First-principles data

Task: estimate the DFT-r2SCAN result for AuNi₂Zr₅ (P4̄m2).
Answer: formation energy -0.2 eV/atom

Q: What does BEEF-vdW give for Ni₄Pd₄Fe (I4/mmm) (+3% equibiaxial strain in (110))?
A: The net spin moment is 0.8 μB/atom.

Task: estimate the CHGNet 0.3.0 (machine-learned potential) result for Cu4ScInAl2S4Se4 (C2) (+2% biaxial strain in the (100) plane, other dimensions held).
Answer: strain energy Es 6.425 meV/atom and avg. in-plane stress (+ = tension) 2.303 GPa

Task: estimate the PET-OMAD-S (machine-learned potential) result for Zr2In2C (R-3m).
Answer: formation energy -0.6 eV/atom

Task: estimate the PET-MAD-S 1.6 (machine-learned potential) result for TiCu₂N₂ (P3̄m1).
Answer: formation energy -0.5 eV/atom

Q: What does MS-B86bl give for C4H7BrINTe2 (Cc) (at 9 GPa)?
A: The directionally averaged hole effective mass (harmonic mean) is 1.485 m_0.

Task: estimate the DFT-HSE06 result for HfZrV4 (Cm).
Answer: calculated bandgap energy 0.0 eV

Q: What does DFT-r2SCAN give for Ni₉Co₂Mn (I4/mmm) (I4/mmm ordering, 56% unlike pairs)?
A: The atomic volume is 11 A^3/atom.